First-principles data

| crystal | symmetry | case | theory | net magnetization [μB per atom] |
|---|---|---|---|---|
| HfV3O8 | #65 | - | GGA-PBEsol | 0.25 |
| FeOCl | #13 | - | PBE+U | 0.00 |
| LiAg3Ir2O6 | #12 | -1% uniaxial strain parallel to [010] | GGA-PBE | 0.17 |
| Mn3Co6Ga2Si | #139 | +1% (001) biaxial strain | GGA-PBE | 1.09 |